First-principles data

PBEsol on HSE06 geometries run on InGaZnO4 [P2/m], Mn on Ga's site, Ga and Zn ordered in rows, charge 0, spin 2, about Cs symmetry, nucleus: Ga with 5 O at 1.90 to 2.08 Å, 3.03 Å from the atom with the most spin finished: CQ(⁶⁹Ga) = 9.95 MHz, Voronoi atomic spin population ρ = 0.007 electrons